DFT results

Calculations on melt-quenched amorphous Ge33Sb25Te27S15 (at.%) with r2SCAN+rVV10 (remark: a learned potential made the glass) yield a density of 5.281 g/cm³, a Young's modulus of 30.5 GPa, a mean coordination of 2.96, a mean bond length of 2.657 Å and a formation energy of 0.0109 eV/atom. Calculations on melt-quenched amorphous As40Se40Ge20 with r2SCAN with HSE06's shift (remark: a learned potential made the glass; this method failed a lab check: Tauc gap, between like materials) yield a calculated Tauc gap of 1.25 eV. With r2SCAN with HSE06's shift, we obtain for melt-quenched amorphous (ZnO)0.87(Ga2O3)0.13 (remark: a learned potential made the glass) a refractive index at 633 nm of 1.991. With r2SCAN, we obtain for melt-quenched amorphous ZnO–In2O3 (83 mol% ZnO, 17 mol% In2O3) (remark: a learned potential made the glass) a static dielectric constant of 13.3. Calculations on amorphous Ge37As16S25Se22 with r2SCAN (remark: a learned potential made the glass) yield a static dielectric constant of 13.4. With r2SCAN+rVV10, we obtain for melt-quenched amorphous N25Si75 (mass density 2.422 g cm⁻³) (remark: a learned potential made the glass) a Young's modulus of 140 GPa, a mean coordination of 3.72, a mean bond length of 2.122 Å, a formation energy of -0.267 eV/atom and a pressure of -2.1 GPa. With r2SCAN with HSE06's shift, we obtain for melt-quenched amorphous Sn6Ge28Te45Se21 (at.%) (remark: a learned potential made the glass; this method failed a lab check: Tauc gap, between like materials) a calculated Tauc gap of 0.596 eV. With r2SCAN with HSE06's shift, we obtain for melt-quenched amorphous Ge26Si26Se48 (at.%) (remark: a learned potential made the glass) a refractive index at 1550 nm of 2.866. With r2SCAN with HSE06's shift, we obtain for melt-quenched amorphous Zr0.66Hf0.34ON0.67 (remark: a learned potential made the glass) a calculated Tauc gap of 3.24 eV and a refractive index at 633 nm of 2.483. With r2SCAN with HSE06's shift, we obtain for melt-quenched amorphous Sn15Ge27Se58 (at.%) (remark: a learned potential made the glass) a refractive index at 1550 nm of 3.028. Calculations on amorphous Zr63Al37 oxide with r2SCAN with HSE06's shift (remark: a learned potential made the glass) yield a calculated Tauc gap of 5.35 eV and a refractive index at 633 nm of 2.020. With r2SCAN, we obtain for melt-quenched amorphous Si39Te54Se7 (at.%) (remark: a learned potential made the glass) a static dielectric constant of 9.18. With r2SCAN+rVV10, we obtain for melt-quenched amorphous Ga12Sb10Te45Se33 (at.%) (remark: a learned potential made the glass) a density of 5.321 g/cm³, a Young's modulus of 21.0 GPa, a mean coordination of 2.58, a mean bond length of 2.641 Å and a formation energy of -0.141 eV/atom. Calculations on melt-quenched amorphous Ge24Sb42Se34 (at.%) with r2SCAN with HSE06's shift (remark: a learned potential made the glass) yield a refractive index at 1550 nm of 4.420. Calculations on melt-quenched amorphous (Y2O3)0.44(Al2O3)0.31(Ta2O5)0.25 with r2SCAN+rVV10 (remark: a learned potential made the glass) yield a density of 5.645 g/cm³, a Young's modulus of 116 GPa, a mean coordination of the cations of 5.75, a mean bond length of 2.105 Å and a formation energy of -3.47 eV/atom. With r2SCAN with HSE06's shift, we obtain for amorphous Al57Y33Hf10 oxynitride with 41% N (remark: a learned potential made the glass) a calculated Tauc gap of 4.08 eV and a refractive index at 633 nm of 2.057. Calculations on melt-quenched amorphous ZnO–MgO (72 mol% ZnO, 28 mol% MgO) with r2SCAN with HSE06's shift (remark: a learned potential made the glass) yield a refractive index at 633 nm of 1.957. Calculations on amorphous Si93Ba7 oxynitride with 40% N with r2SCAN with HSE06's shift (remark: a learned potential made the glass) yield a calculated Tauc gap of 5.13 eV and a refractive index at 633 nm of 1.704. Calculations on melt-quenched amorphous Zr0.64Y0.36O1.15N0.45 with r2SCAN+rVV10 (remark: a learned potential made the glass) yield a density of 5.334 g/cm³, a Young's modulus of 136 GPa, a mean coordination of the cations of 6.01, a mean bond length of 2.211 Å and a formation energy of -3.12 eV/atom. With a learned potential, we obtain for melt-quenched amorphous Ge32Se68 (at.%) a density of 3.887 g/cm³, a number density of 30.42 atoms/nm³ and a mean coordination of 2.646. With r2SCAN+rVV10, we obtain for melt-quenched amorphous Al0.37Zr0.35La0.28O0.69N0.66 (remark: a learned potential made the glass) a density of 5.122 g/cm³, a Young's modulus of 123 GPa, a mean coordination of the cations of 5.29, a mean bond length of 2.201 Å and a formation energy of -2.51 eV/atom. With r2SCAN with HSE06's shift, we obtain for melt-quenched amorphous TiO2–ZrO2 (61 mol% TiO2, 39 mol% ZrO2) (remark: a learned potential made the glass) a calculated Tauc gap of 4.17 eV and a refractive index at 633 nm of 2.336. Calculations on melt-quenched amorphous (HfO2)0.765(La2O3)0.185(Ta2O5)0.049 with r2SCAN (remark: a learned potential made the glass) yield a static dielectric constant of 19.8. With r2SCAN+rVV10, we obtain for amorphous Pb36La14Te50 oxide (remark: a learned potential made the glass) a density of 6.583 g/cm³, a Young's modulus of 35.2 GPa, a mean coordination of the cations of 4.77, a mean bond length of 2.290 Å and a formation energy of -1.57 eV/atom.